Computed values

NH on Se's site in free-standing monolayer 2H-WSe2 was studied in r2SCAN+rVV10 (remark: a lower bound, as the guest's own compounds aren't counted; not checked against measurements), where its zero-charge formation energy under tungsten-rich conditions, with nitrogen from N2 gas and hydrogen from H2 gas equals -1.14 eV and its zero-charge formation energy under selenium-rich conditions, with nitrogen from N2 gas and hydrogen from H2 gas equals -0.33 eV.